crystal & system & functional & remark & result \\
\hline
amorphous InGaZnO_x (In/Ga/Zn molar ratio 3/2/1) & Ga atom (neighbours O at 1.88, 1.94, 1.99, 2.14 and 2.19 Å; H at 1.73 Å; nearest metal In at 2.89 Å; 1.73 Å from the defect) at interstitial H (charge -1; as H on metal; nearest metals Ga at 1.7 Å, Ga at 1.9 Å, Ga at 2.8 Å, Ga at 2.9 Å and In at 3.3 Å) & LAK on r2SCAN geometries & such values missed their lab check; a learned potential made the glass; usually not the lowest form at this charge & ⁷¹Ga C_Q -20.6 MHz; EFG tensor asymmetry 0.42 \\
the aqueous cleavage of the Al-N bond of AlCl2(H2O)-NHAl(OH)2(H2O) (a cluster model of AlN) by HF with H3O⁺ & 3 further explicit waters, etchant at 1 mol/L, its parts already together, a path on which the metal first binds the new group & ωB97M-V/SMD//B3LYP-D4 & this method missed its lab check; includes the metal's uptake of water; the metal may hold too few waters; forms with a further bridge, which can be much lower, were left out & electronic energy of the pre-reaction complex with respect to the separated reactants -158.6 kJ/mol; electronic energy of the first transition state (Al-F bond formation) relative to the separated reactants -130.4 kJ/mol; electronic energy of the intermediate (bond intact, new non-water ligand on the metal) relative to separated reactants -184.0 kJ/mol; electronic energy of TS2 (Al-N bond cleavage) relative to the separated reactants -114.3 kJ/mol; electronic energy of the post-reaction complex with respect to the separated reactants -232.1 kJ/mol \\
bare Al(111) & ordered monolayer of the phosphonic acid C12H27O3P (R-PO(OH)2 → RPO3H* + ½ H2, R = dodecyl), 4.15 molecules per nm², 2 per cell & rev-vdW-DF2 & this kind of calculation missed its lab check; such changes were mostly too negative; a thicker slab binds a little more weakly & work function change upon coating -1.68 eV \\
gas-phase ligand exchange SiH(N(CH3)2)3 + Zn(C2H5)2 → SiH(CH2CH3)(N(CH3)2)2 + Zn(N(CH3)2)(C2H5) & - & r2SCAN-D4//ωB97X-D3(BJ) & not checked against measurements & ΔH$_r$(T = 298 K) 27.6 kJ/mol \\